compound  space group  system  theory  remark  small-strain Young's modulus [GPa]
CW  P-6m2  WC-type, uniaxial tension along [10-10], other stress components relaxed  DFT-r2SCAN  -  642
Ga2O3  C2/m  β-gallia-type structure, axes b < c < a, β = 104°, in compression along [010], other stresses relaxed  DFT-r2SCAN  -  279
TiSi2  Fddd  C54 structure, axes b < a < c, in compression along [001], other stresses relaxed  DFT-r2SCAN  -  421
MoP  P-6m2  WC-type structure, in tension along [10-10], other stresses relaxed  DFT-r2SCAN  -  302
LiO3Ta  R3c  LiNbO3-type, uniaxial tension along [0001], other stress components relaxed  DFT-r2SCAN  -  239
N4Si3  P63/m  β-Si3N4 structure, uniaxial tensile stress along [10-10]  DFT-r2SCAN  -  345
W  Im-3m  stretched along [110], otherwise unconstrained  DFT-r2SCAN  -  417
Fe  Im-3m  stretched along [100], otherwise unconstrained  DFT-PBEsol  -  208
Si2W  I4/mmm  C11b phase, under uniaxial tensile stress along [101]  DFT-r2SCAN  -  538
In  I4/mmm  body-centred tetragonal structure, in tension along [100], other stresses relaxed  DFT-r2SCAN  in r2SCAN the structure is unstable, or nearly so, even before it's strained  24.7